Calculated properties

Task: estimate the DFT (r2SCAN) result for the neutral hydrogen vacancy in Cs2H6MnNa in P-3m1 (supercell of 30 atoms).
Answer: mean outward shift of the defect site's first shell of neighbours 0.203 Å and largest shift of a host atom 0.323 Å

Task: estimate the DFT (r2SCAN) result for the neutral cobalt vacancy in CoRu5Ta2 in P4/mmm (supercell of 32 atoms).
Answer: mean outward shift of the defect site's first shell of neighbours 0.003 Å and largest shift of a host atom 0.016 Å

Task: estimate the r2SCAN+rVV10 result for the neutral selenium vacancy (site 5 of 6) in Mo3Se6TaTe2 in P1 (supercell of 24 atoms).
Answer: mean outward shift of the defect site's first shell of neighbours -0.153 Å and largest shift of a host atom 0.202 Å

Q: What does DFT (PBEsol) give for the neutral nickel vacancy in Ni2PdPt in P4/mmm (supercell of 32 atoms)?
A: The mean outward shift of the defect site's first shell of neighbours is -0.019 Å and the largest shift of a host atom is 0.067 Å.

Q: What does DFT (r2SCAN) give for neutral gallium on the aluminum site (next to 2 Al and 10 Ga) in ordered Ga0.7Al0.3 in P-1 (supercell of 30 atoms)?
A: The mean outward shift of the defect site's first shell of neighbours is 0.018 Å and the largest shift of a host atom is 0.054 Å.

Task: estimate the DFT (r2SCAN) result for neutral niobium on the titanium site (site 1 of 2) in NbRu6Ta2Ti3 in I4/mmm (supercell of 24 atoms).
Answer: mean outward shift of the defect site's first shell of neighbours 0.043 Å and largest shift of a host atom 0.051 Å

Task: estimate the DFT (r2SCAN) result for the neutral lanthanum vacancy (next to 12 Cu and 4 La) in Cu8La3Zn in P3m1 (supercell of 36 atoms).
Answer: mean outward shift of the defect site's first shell of neighbours 0.006 Å and largest shift of a host atom 0.623 Å

Q: What does r2SCAN+D3(BJ) give for the neutral chlorine vacancy (site 1 of 2) in BrCl2Ru in Cc (supercell of 32 atoms)?
A: The mean outward shift of the defect site's first shell of neighbours is 0.056 Å and the largest shift of a host atom is 0.086 Å.

Task: estimate the DFT (r2SCAN) result for the neutral calcium vacancy (16-fold site) in Ag2Ca3Pd7 in C2/m (supercell of 36 atoms).
Answer: mean outward shift of the defect site's first shell of neighbours -0.086 Å and largest shift of a host atom 1.022 Å

Task: estimate the DFT (r2SCAN) result for a neutral O vacancy (site 3 of 12) in MoO3 in P1 (32-atom cell).
Answer: mean outward shift of the defect site's first shell of neighbours 0.409 Å and largest shift of a host atom 0.768 Å

Task: estimate the DFT (r2SCAN) result for neutral tin on the lead site (site 1 of 2) in Pb3S4Se2Sn3 in P-1 (supercell of 36 atoms).
Answer: mean outward shift of the defect site's first shell of neighbours -0.036 Å

Q: What does DFT (r2SCAN) give for neutral magnesium on the tantalum site in Ir4Mg3Ta in P4/mmm (supercell of 32 atoms)?
A: The mean outward shift of the defect site's first shell of neighbours is 0.037 Å and the largest shift of a host atom is 0.048 Å.

Q: What does DFT (r2SCAN) give for neutral aluminum on the iron site (next to 2 Al and 12 Fe) in AlFe8 in I4/mmm (supercell of 27 atoms)?
A: The mean outward shift of the defect site's first shell of neighbours is 0.007 Å and the largest shift of a host atom is 0.062 Å.

Task: estimate the DFT (r2SCAN) result for a neutral Ag-on-P antisite in AgCd3PS6 in Cc (44-atom cell).
Answer: mean outward shift of the defect site's first shell of neighbours 0.440 Å and largest shift of a host atom 1.335 Å

Q: What does DFT (r2SCAN) give for the neutral oxygen vacancy in LuNOV in P4/mmm (supercell of 32 atoms)?
A: The mean outward shift of the defect site's first shell of neighbours is -0.011 Å and the largest shift of a host atom is 0.023 Å.

Task: estimate the hybrid DFT (HSE06) result for neutral aluminum on the indium site in Al2BInN4 in P-42m (supercell of 32 atoms).
Answer: mean outward shift of the defect site's first shell of neighbours -0.192 Å and largest shift of a host atom 0.197 Å

Task: estimate the DFT (r2SCAN) result for a neutral In-on-Sb antisite (site 1 of 3) in In3Al4As4Sb3 in Cm (42-atom cell).
Answer: mean outward shift of the defect site's first shell of neighbours -0.005 Å and largest shift of a host atom 0.089 Å

Q: What does DFT (r2SCAN) give for neutral platinum on the calcium site in CaGa2Pt2 in P4/nmm (supercell of 30 atoms)?
A: The mean outward shift of the defect site's first shell of neighbours is -0.032 Å and the largest shift of a host atom is 0.134 Å.

Q: What does DFT (r2SCAN) give for neutral titanium on the hafnium site in Hf3N8TiZr3 in R-3m (supercell of 30 atoms)?
A: The mean outward shift of the defect site's first shell of neighbours is -0.023 Å and the largest shift of a host atom is 0.042 Å.

Q: What does DFT (r2SCAN) give for a neutral Nb vacancy in Nb2PtSi2 in P4/mbm (30-atom cell)?
A: The mean outward shift of the defect site's first shell of neighbours is -0.040 Å and the largest shift of a host atom is 0.188 Å.

Q: What does DFT (r2SCAN) give for a neutral Ga-on-Pd antisite in RuPdGa2 in Fm-3m (32-atom cell)?
A: The mean outward shift of the defect site's first shell of neighbours is 0.045 Å and the largest shift of a host atom is 0.050 Å.

Task: estimate the DFT (r2SCAN) result for neutral platinum on the iron site (next to 12 Fe and 2 Pt) in Fe8Pt in I4/mmm (supercell of 27 atoms).
Answer: mean outward shift of the defect site's first shell of neighbours 0.027 Å and largest shift of a host atom 0.069 Å

Q: What does DFT (r2SCAN) give for a neutral Mg-on-Zr antisite in MgZr3N in Pm-3m (35-atom cell)?
A: The mean outward shift of the defect site's first shell of neighbours is -0.091 Å and the largest shift of a host atom is 0.091 Å.

Task: estimate the DFT (r2SCAN) result for the neutral silicon vacancy in lithium strontium orthosilicate in I-42m (supercell of 32 atoms).
Answer: mean outward shift of the defect site's first shell of neighbours 0.327 Å and largest shift of a host atom 0.336 Å

Q: What does r2SCAN+D3(BJ) give for neutral tellurium on the selenium site (site 4 of 6) in Hf4SSe6Te in Cm (supercell of 36 atoms)?
A: The mean outward shift of the defect site's first shell of neighbours is 0.046 Å and the largest shift of a host atom is 0.048 Å.

Task: estimate the DFT (PBEsol) result for a neutral P vacancy (next to 7 Co and 2 Nb) in Nb2Co12P7 in P-6 (42-atom cell).
Answer: mean outward shift of the defect site's first shell of neighbours -0.058 Å and largest shift of a host atom 0.118 Å

Q: What does DFT (r2SCAN) give for the neutral ruthenium vacancy (4-fold site) in B2Nb3Ru5 in P4/mbm (supercell of 40 atoms)?
A: The mean outward shift of the defect site's first shell of neighbours is -0.125 Å and the largest shift of a host atom is 0.130 Å.

Q: What does DFT (r2SCAN) give for neutral gold on the indium site (9-fold site) in AuIn2Ni3 in P-6m2 (supercell of 36 atoms)?
A: The mean outward shift of the defect site's first shell of neighbours is -0.011 Å and the largest shift of a host atom is 0.033 Å.

Q: What does DFT (r2SCAN) give for the neutral sulfur vacancy (next to 6 Sc) in C2HfS2Sc3 in P3m1 (supercell of 32 atoms)?
A: The mean outward shift of the defect site's first shell of neighbours is 0.008 Å and the largest shift of a host atom is 0.025 Å.

Task: estimate the DFT (PBEsol) result for the neutral uranium vacancy in As4U3 in I-43d (supercell of 28 atoms).
Answer: mean outward shift of the defect site's first shell of neighbours 0.004 Å and largest shift of a host atom 0.096 Å

Task: estimate the DFT (r2SCAN) result for neutral germanium on the nickel site in GeNi3 in P63/mmc (supercell of 24 atoms).
Answer: mean outward shift of the defect site's first shell of neighbours 0.019 Å and largest shift of a host atom 0.172 Å

Task: estimate the DFT (r2SCAN) result for the neutral arsenic vacancy (6-fold site) in As2Ca2Cd in Cmc21 (supercell of 30 atoms).
Answer: mean outward shift of the defect site's first shell of neighbours -0.055 Å and largest shift of a host atom 0.425 Å